Simulation summary

| Crystal | Space group | Case | Method | Remark | Result |
|---|---|---|---|---|---|
| ScInAl2N4 | R3m, No. 160 | - | LDA | - | atomic volume 9.9 Å^3/atom |
| MgLa2HfO6 | R-3, No. 148 | cell parameters taken from MgLa2GeO6 | DD-r2SCANH | - | theoretical lowest direct bandgap 7.319 eV |
| V2IrC | R3m | - | PBEsol | - | formation energy from the elements -0.59 eV/atom |
| Sc3C2 | P-3m1, No. 164 | under 10 GPa pressure | HSE06 | - | theoretical energy band gap 0.00 eV |
| Mg3ZnO4 | C2/m, No. 12 | biaxially strained by +1.5% in the (100) plane | PBEsol | - | elastic strain energy 4.590 meV/atom; mean in-plane stress σ∥ (positive = tensile) 5.379 GPa |
| BaSrCa2Cu | P4/mmm, No. 123 | - | PBEsol | - | formation energy from the elements 0.02 eV/atom |
| SrAgBi | P63mc | - | rev-vdW-DF2 | without LO-TO splitting | highest-frequency Γ mode without LO–TO splitting 138 cm-1 |
| Ti2CuAl2 | I4mm | - | PBEsol+DMFT | - | largest local d moment surviving at long times in the paramagnet 0.344 Bohr magnetons; maximum instantaneous local moment of a d shell 1.694 Bohr magnetons; mass enhancement factor 1.309 |